Calculated properties

DD-RSH-CAM predicts that bismuth replacing zirconium in ferroelectric orthorhombic ZrO2 (remark: this method missed its lab check) has a highest thermodynamically stable charge state of 1 e and a minimum stable charge q_min of -1 e.
DD-RSH-CAM predicts that germanium replacing aluminum in Y3Al5O12 garnet (Wyckoff 24d, CN = 4 (O), d_avg = 1.77 Å) (remark: this method missed its lab check) has a highest thermodynamically stable charge state of 1 e and a minimum stable charge q_min of -1 e.
DD-RSH-CAM gives an interstitial silicon atom in zinc-blende BN (remark: a lower state may be missing; this method missed its lab check) a highest thermodynamically stable charge state of 4 e.
r2SCAN with HSE06 band edges gives an interstitial tungsten atom in zinc-blende BP (remark: a lower state may be missing) a highest thermodynamically stable charge state of 2 e and a minimum stable charge q_min of 0.00 e.
HSE06 gives an interstitial sodium atom in 3C-SiC (F-43m) (remark: a lower state may be missing; this method missed its lab check) a highest thermodynamically stable charge state of 1 e and a minimum stable charge q_min of 0.00 e.
r2SCAN with HSE06 band edges predicts that molybdenum replacing copper in cubic Cu2O (Pn-3m) (remark: a charge may not be stable) has a highest thermodynamically stable charge state of 2 e.
DD-RSH-CAM predicts that an interstitial cobalt atom in cubic AlSb (F-43m) (remark: a lower state may be missing; a further charge may be stable; this method missed its lab check) has a highest thermodynamically stable charge state of 1 e and a minimum stable charge q_min of 0.00 e.
DD-RSH-CAM predicts that tantalum replacing germanium in cristobalite-like GeSe2 (I-42d) (remark: a further charge may be stable; this method missed its lab check) has a highest thermodynamically stable charge state of 1 e and a minimum stable charge q_min of -2 e.
HSE06 predicts that an interstitial hydrogen atom in tetragonal GeSi3 (P-4m2) (alloy with ordered site occupancies) (remark: a lower state may be missing; this method missed its lab check) has a highest thermodynamically stable charge state of 1 e and a minimum stable charge q_min of -1 e.
r2SCAN with HSE06 band edges gives ruthenium replacing titanium in rutile TiO2 (P42/mnm) a highest thermodynamically stable charge state of 4 e and a minimum stable charge q_min of -2 e.
HSE06 predicts that hydrogen replacing oxygen in t-HfO2 (remark: the carriers may be the host's own; a further charge may be stable; this method missed its lab check) has a highest thermodynamically stable charge state of 3 e and a minimum stable charge q_min of 1 e.
r2SCAN with HSE06 band edges predicts that ruthenium replacing titanium in tetragonal BaTiO3 (P4mm) (remark: the perfect host is probably unstable at 0 K; a further charge may be stable) has a highest thermodynamically stable charge state of 4 e and a minimum stable charge q_min of -2 e.
r2SCAN+rVV10 with HSE06 band edges predicts that an interstitial cobalt atom in orthorhombic GeAsSe (Pnna) (remark: a lower state may be missing; a further charge may be stable) has a highest thermodynamically stable charge state of 2 e and a minimum stable charge q_min of -1 e.
DD-RSH-CAM gives tungsten replacing gallium in zinc-blende GaAs (F-43m) a highest thermodynamically stable charge state of 1 e and a minimum stable charge q_min of -1 e.
DD-RSH-CAM predicts that cadmium replacing gallium in monoclinic GaAl7N8 (Cm) (alloy with ordered site occupancies) (remark: a lower state may be missing; a further charge may be stable; this method missed its lab check) has a highest thermodynamically stable charge state of 1 e and a minimum stable charge q_min of -1 e.
DD-RSH-CAM gives Bi on Zr's site in ZrSiO4 (I41/amd) (remark: this method missed its lab check) a highest thermodynamically stable charge state of 1 e and a minimum stable charge q_min of -1 e.
r2SCAN+rVV10 with HSE06 band edges gives W on Cd's site in wurtzite CdSe (P63mc) (remark: a further charge may be stable) a highest thermodynamically stable charge state of 2 e and a minimum stable charge q_min of 0.00 e.
HSE06 gives an interstitial silver atom in rhombohedral ZnInGaO4 (R3m) (remark: a lower state may be missing; a charge may not be stable; this method missed its lab check) a highest thermodynamically stable charge state of 3 e.
r2SCAN with HSE06 band edges gives an interstitial titanium atom in zinc-blende ZnSe (remark: a lower state may be missing; a charge may not be stable; a further charge may be stable) a highest thermodynamically stable charge state of 4 e.
HSE06 predicts that an interstitial carbon atom in wurtzite CdS (remark: a lower state may be missing; a charge may not be stable; a further charge may be stable; this method missed its lab check) has a highest thermodynamically stable charge state of 4 e.
r2SCAN with HSE06 band edges predicts that beryllium replacing lead in orthorhombic PbZrO3 (Pbam) (4-fold oxygen-coordinated 4g site, mean bond distance 2.50 Å) (remark: a charge may not be stable; a lower state may be missing; a further charge may be stable) has a highest thermodynamically stable charge state of 0.00 e and a minimum stable charge q_min of -2 e.
DD-RSH-CAM predicts that iron replacing yttrium in monoclinic YAl3N4 (Cm) (alloy with ordered site occupancies) (remark: a charge may not be stable; the carriers may be the host's own; a further charge may be stable; this method missed its lab check) has a highest thermodynamically stable charge state of 3 e.
HSE06 gives a vacancy of W in free-standing monolayer WS2 (2H) under 2% biaxial compression (remark: a further charge may be stable; a charge is only barely stable) a q_max (stable charge states) of 1 e and a most negative thermodynamically stable charge of -2 e.
r2SCAN+rVV10 with HSE06 band edges predicts that niobium replacing indium in zinc-blende InAs (remark: a charge may not be stable; this method missed its lab check) has a highest thermodynamically stable charge state of 2 e.
HSE06 gives free-standing 2H-WSe2 monolayer with Sn at the W site a q_max (stable charge states) of 1 e and a most negative thermodynamically stable charge of -2 e.
dielectric-dependent range-separated hybrid r2SCAN predicts that Ge on Sn's site beside a vacancy of S in free-standing monolayer 1T-SnS2 has a q_max (stable charge states) of 2 e and a most negative thermodynamically stable charge of -2 e.
dielectric-dependent range-separated hybrid r2SCAN predicts that In-doped puckered GeSe monolayer, In on the Ge sublattice, free-standing has a q_max (stable charge states) of 1 e and a most negative thermodynamically stable charge of -1 e.
DD-RSH-CAM predicts that an interstitial carbon atom in cubic ZnTe (F-43m) (remark: a lower state may be missing; a charge may not be stable; this method missed its lab check) has a highest thermodynamically stable charge state of 2 e.
HSE06 gives an interstitial lithium atom in corundum-type Ga2O3 (remark: a lower state may be missing; this method missed its lab check) a highest thermodynamically stable charge state of 1 e and a minimum stable charge q_min of 0.00 e.
HSE06 predicts that Sb on Si's site in Si2ON2 (Cmc21) (remark: a further charge may be stable; this method missed its lab check) has a highest thermodynamically stable charge state of 1 e.
HSE06 gives As_Se in free-standing monolayer InSe (remark: a charge is only barely stable) a q_max (stable charge states) of 1 e and a most negative thermodynamically stable charge of -1 e.
r2SCAN+rVV10 with HSE06 band edges predicts that gallium replacing arsenic in monoclinic As2Se3 (Wyckoff position 4e, coordinated by 3 Se at 2.42 Å on average) (remark: a further charge may be stable; a charge may not be stable) has a highest thermodynamically stable charge state of 0.00 e.